We ran TASK on C on O's site near the interface of amorphous HfO2 on amorphous InGaZnO4 (3.7 Å into the amorphous InGaZnO4 from interface 2) (remark: one site in one model; a metastable level in HSE06; the glass itself may hold the carrier; includes a wider rearrangement of the stack; an unsure charge correction; the same calculation in HSE06 missed its lab check) and found that its (+5/+4) charge transition level above the VBM of amorphous InGaZnO₄ is 0.48 eV. When an In atom (with a share of the trapped electrons; neighbours O at 2.16, 2.21, 2.22, 2.30 and 2.38 Å; nearest metal Ga at 2.72 Å; 2.41 Å from the defect) at an O vacancy (charge 0; the missing O was bonded to 2 In and 1 Ga; nearest metals Ga at 1.5 Å, In at 2.4 Å, In at 2.5 Å, Zn at 2.9 Å and Ga at 2.9 Å) in amorphous mixed oxide of indium, gallium and zinc in the atomic proportions 2:3:1 is calculated with LAK ΔSCF on r²SCAN geometries (remark: not checked against measurements; a learned potential made the glass), the In 3d core-level shift (CLS) from the mean In binding energy in the pristine film is -0.73 eV. When Sᵢ diffusion in Ti (P6₃/mmc, hexagonal) (slowest direction, parallel to [001]) is calculated with RPBE + harmonic transition-state theory on rescaled r²SCAN geometries and vibrations (remark: not checked against measurements), the log10 diffusivity (m²/s, T = 100 °C) is -25.8, the log10 diffusivity (m²/s, T = 400 °C) is -16.8, the log10 diffusivity (m²/s, T = 800 °C) is -12.7, the diffusion E_a (local Arrhenius slope, 400 °C) is 1.49 eV and the log10 of the diffusion pre-exponential factor D_0 (m²/s) at 400 °C is -5.7. When an O atom (bonded to 1 Ga and 3 Zn; 2.91 Å from the defect) at an O vacancy holding one H (charge -1; as H on metal; the missing O was bonded to 2 Ga and 2 Zn; nearest metals Ga at 1.6 Å, Zn at 1.7 Å, Zn at 2.0 Å, Ga at 2.5 Å and Zn at 3.4 Å) in amorphous InGaZnO4 (cooled at 3 K/ps) is calculated with r2SCAN (remark: not checked against measurements; a learned potential made the glass; it may ionize in a larger cell; metals trap two of the electrons, and in HSE06 such forms are almost never as stable as charge +1; without the cell's charged background, about 0.2 eV higher per unit of positive charge; with the core hole its sign may differ), the O 1s binding energy shift without final-state effects, relative to the O average in the defect-free film is 0.16 eV and the O 1s binding energy shift in the initial-state approximation, relative to the same atom without the defect is -0.19 eV. We ran r²SCAN with half a core hole on an O atom (neighbours Ga at 1.87 Å (which has 5 O), Ga at 2.10 Å (5 O), In at 2.18 Å (6 O)) in amorphous mixed oxide of indium, gallium and zinc in the atomic proportions 1:4:1 (quenched sample no. 5, free of defects, convolved with a 1 eV broadening function, energies calibrated on the observed peak of ZnO) (remark: not checked against measurements; a learned potential made the glass) and found that its cross section at the 1st of 3 maxima in the O K-edge NEXAFS spectrum is 0.98 Mb, its O K-edge XAS peak cross-section (peak 2 of 3) is 0.83 Mb and its O K-edge XAS peak height (absolute cross section, 3rd of 3 peaks) is 1.19 Mb. When the wet-etch reaction in which liquid water breaks the Si-Si bond of silicon modeled as a Si(OH)₃-Si(SiH₃)₃ cluster (microsolvated by 3 additional waters, in pure water, associative channel, not the lowest located) is calculated with ωB97M-V/SMD//B3LYP-D4 (remark: this method missed its lab check), the free energy of activation ΔG_act (25 °C, max. rise from reactants or any prior minimum) is 71.6 kJ/mol. We ran HSE06 on La on Hf's site next to Nb on Hf's site in monoclinic HfO2 (P21/c) (charge -1, spin 1/2, about C1 symmetry, nucleus: Hf with 7 O at 2.05 to 2.23 Å, 3.38 Å from the atom with the most spin) (remark: hardly checked against measurements for such a metal; the isotropic part lacks core polarization) and found that its smallest-magnitude principal value of the ¹⁷⁷Hf hyperfine tensor is 16.5 MHz, its principal component of A(¹⁷⁷Hf) with the second-largest magnitude is 17.2 MHz and its largest-magnitude principal value of the ¹⁷⁷Hf hyperfine tensor is 18.0 MHz. When a Ga vacancy near the interface of SiO2 on the polar faces of Al0.25Ga0.75N (1.2 Å into the Al0.25Ga0.75N from interface 2, the N face, (000-1), of Al0.25Ga0.75N against SiO2, at a site bonded to 4 N) is calculated with TASK (remark: one site in one model; the defect moves or rebonds away from this site; includes a wider rearrangement of the stack; not converged with the cell's size; the same calculation in HSE06 missed its lab check), the effective correlation energy U_eff at charge state +3 is 0.82 eV, the effective correlation energy U_eff at charge state +2 is 0.91 eV, the effective correlation energy U_eff at charge state 0 is -0.05 eV and the effective correlation energy U_eff at charge state -1 is 0.11 eV. When a Ga atom (bonded to 4 O; 2.44 Å from the defect) at interstitial H (charge -1; as a hydroxyl; nearest metals Ga at 2.4 Å, Ga at 2.5 Å, Ga at 2.6 Å, Ga at 2.6 Å and In at 2.8 Å) in a-InGaO (In:Ga = 1:2) is calculated with r2SCAN (remark: such values missed their lab check; a learned potential made the glass; metals trap two of the electrons, and in HSE06 such forms are almost never as stable as charge +1; includes a lasting rearrangement of the glass), the nuclear quadrupole coupling constant C_Q of ⁷¹Ga is 27.6 MHz and the EFG asymmetry parameter η is 0.55. When a Ga atom (bonded to 4 O; 2.77 Å from the defect) at an O vacancy holding two H (charge +2; as one H on metal and a hydroxyl; the missing O was bonded to 2 Ga and 1 Zn; nearest metals Ga at 1.6 Å, Zn at 2.7 Å, Ga at 2.8 Å, Ga at 2.8 Å and Ga at 3.1 Å) in amorphous In-Ga-Zn oxide (In:Ga:Zn = 1:2:1) is calculated with HSE06 on r²SCAN geometries (remark: such values missed their lab check; a learned potential made the glass), the nuclear quadrupole coupling constant C_Q of ⁷¹Ga is 28.9 MHz. When the C(O)–Nb(Zr) complex in monoclinic ZrO₂ (charge 0, spin 1/2, on the O site with 4 Zr at a mean 2.21 Å, about C1 symmetry, nucleus: O with 1 Nb at 2.03 Å and 2 Zr at 2.10 to 2.16 Å, 2.74 Å from the atom with the most spin) is calculated with DD-PBE0 on HSE06 geometries (remark: this charge is never the stable one), the ¹⁷O hyperfine coupling (A_xx + A_yy + A_zz)/3 is -6.57 MHz, the anisotropic ¹⁷O hyperfine coupling constant b (A∥ = a + 2b) is -2.88 MHz, the ¹⁷O quadrupole coupling constant is -1.65 MHz and the net spin within the atom's Voronoi cell is 0.016 electrons. We ran r²SCAN on r²SCAN+rVV10 geometries on a C atom (in a molecule with no bond to the surface; bonded to 2 H, C and S; one of 2 alike) of intact adsorbed Et2S on hydroxylated α-cristobalite SiO₂(101) (single silanols, 4.9 OH/nm²) (at a coverage of 0.61/nm²) and found that its Bader atomic charge q(C) in the electronic ground state is -0.11 e, its final-state partial charge on C from Bader analysis, including the charge of the core hole is -1.10 e, its number of electrons gained by the adsorbate on core-hole formation from Bader analysis, which overestimates the charge transfer is 0.06 and its initial-state ΔBE(C 1s) range across like atoms (max − min) is 0.06 eV. We ran r²SCAN+rVV10 on a Si DB backed by three O atoms near the Si(001)/SiO₂ interface (3.1 Å into the amorphous SiO2 from interface 1, total charge 0, reaction: Si-F + H2O → Si-OH + HF) (remark: one path at one site in one model; not checked against measurements) and found that its initial-state energy E_IS referenced to the isolated neutral passivated dangling bond and H₂O(g) is -0.55 eV, its transition-state energy E_TS referenced to the isolated neutral passivated dangling bond and H₂O(g) is 0.90 eV and its energy of the final state with respect to the neutral passivated site alone and a free H₂O molecule is -0.13 eV. We ran HSE06 on the Au(Si)–Bi(Si) complex in diamond cubic Si (Fd3̄m, cubic) (N↑ − N↓ equivalent to 3 μB at q = +1 and 2 μB at q = 0, higher-lying local minimum at q = 0) (remark: the spin is unsure; from an extrapolated curve; such barriers missed their lab check, and real ones can be far lower) and found that its ΔE_b for electron capture, q = +1 (classical, from potential energy curves along the configuration coordinate) is 2.04 eV. When W(Hf) in HfZrO₄ (P1̄, triclinic) (ordered phase of the alloy) is calculated with HSE06, the r_min(W–O), charge state q = -3 is 2.04 Å, the off-centre displacement of the W atom at charge -3 is 0.59 Å, the r_min(W–O), charge state q = -4 is 2.07 Å and the off-centre displacement of the W atom at charge -4 is 0.66 Å. When polar orthorhombic (Pca21) Hf0.5Zr0.5O2 with Sc on 12.5% of the cation sites and Mo on 6.25% of the cation sites (stress-free, one quasi-random Hf13Zr13Sc4Mo2O64 cell, single domain, axis 1 the long one and 3 along the polarization as counted from fluorite) is calculated with LDA (remark: not checked against measurements), the d33 is -3.2 pm/V, the d31 is -3.1 pm/V, the d32 is -2.6 pm/V, the d15 is -3.9 pm/V, the d24 is 8.8 pm/V and the d33,f (clamped film, along c) is -4.99 pm/V. When an O atom (bonded to 2 In and 1 Ga; 3.40 Å from the defect) at an O vacancy (charge +2; the missing O was bonded to 2 In and 1 Ga; nearest metals Ga at 2.0 Å, In at 2.5 Å, In at 3.0 Å, In at 3.2 Å and Ga at 3.4 Å) in amorphous In-Ga oxide (In:Ga = 3:1) is calculated with HSE06 on r²SCAN geometries (remark: such values missed their lab check; a learned potential made the glass; includes a lasting rearrangement of the glass), the NQCC C_Q for ¹⁷O is 5.80 MHz. When the product complex for the gas-phase ligand-exchange reaction InH₂Cl + AlH₃ → InH₃ + AlH₂Cl (singlet state) is calculated with ωB97M-V//ωB97X-D3(BJ) (remark: not checked against measurements), the 298 K enthalpy referenced to the isolated reactants is -142.1 kJ/mol. We ran r2SCAN on Hf on W's site in amorphous W64B20N16 (mean over sites) (remark: a learned potential made the glass) and found that its net atomic charge of Hf from Bader analysis is 1.58 e, its atoms-in-molecules (AIM) volume of Hf is 11.8 Å³, its magnetic moment on Hf is 0 Bohr magnetons and its first-neighbour distance of the Hf atom is 2.14 Å. When a symmetric Σ13(510) grain boundary in FCC Au with tilt axis [001] is calculated with PBEsol + Landauer transport (remark: the same calculation in r2SCAN missed its lab check), the RA is 0.181 fΩ m², the R̄ is 13.8 % and the Landauer conductance per unit area is 0.7582 ×10¹⁵ S/m². When the band of the antisymmetric N-H stretch of weakly hydrogen-bonded NH2 bonded to Si (one mode per cell) at the reacting site before the step N-H* + SiHCl3 → N-SiHCl2* + HCl on β-Si₃N₄(0001) (NH₂: 6.0 nm⁻², NH: 6.0 nm⁻²) (1.5 nm² per periodic cell) is calculated with PBEsol (remark: not checked against measurements; rough, from few k-points), the integrated IR absorption intensity per cell, summed over both in-plane polarisations is 36 km/mol. When an O atom (of a hydroxyl; neighbours Ga at 1.87 Å (which has 4 O), In at 2.20 Å (5 O); H at 0.975 Å; 0.97 Å from the defect) at interstitial H (charge +1; as a hydroxyl; nearest metals Ga at 2.4 Å, In at 2.6 Å, Ga at 2.7 Å, Zn at 2.9 Å and Ga at 3.2 Å) in amorphous mixed oxide of indium, gallium and zinc in the atomic proportions 1:3:2 (spectrum broadened by 1 eV, photon energies calibrated using the experimental ZnO peak) is calculated with LAK with a full core hole on r²SCAN geometries (remark: such values missed their lab check; a learned potential made the glass), the X-ray absorption onset E_onset at the O K edge (0.25 Mb criterion) is 533.83 eV, the O K-edge XAS centroid (528–548 eV) is 539.44 eV, the O K-edge NEXAFS peak position (1st of 3) is 536.7 eV, the O K-edge XAS peak position (peak 2 of 3) is 539.8 eV and the E_peak (O K-edge absorption, peak 3 of 3) is 546.4 eV. We ran r²SCAN+rVV10 on a freestanding anatase (I41/amd) TiO₂ (101) slab with 6 cation layers (Sr-doped on Ti sites in a 2×1 cell, 1 Sr and 1 O vacancy per 39 Å² cell, bare, dopants in the middle layers) (remark: not checked against measurements) and found that its mean Sr ECoN is 7.6, its average bond length d_avg at the Sr site is 2.640 Å, its mean net atomic charge of Sr from Bader analysis is 1.66 e, its d_min(Sr–V_O) is 0.62 Å and its avg. bond-vector change (far from dopants) is 0.03 Å. We ran r²SCAN+rVV10 on HNMe2 adsorbed on bare rutile GeO2(110) (coverage 0.93 per nm², intact) and found that its minimum N-Ge distance between adsorbate N and surface Ge is 2.06 Å, its shortest N-H···O hydrogen bond length, from adsorbate H to acceptor O is 1.91 Å, its largest C-N bond length change upon adsorption is 0.031 Å, its largest N-H bond length change upon adsorption is 0.024 Å and its largest C-H bond length change upon adsorption is -0.012 Å.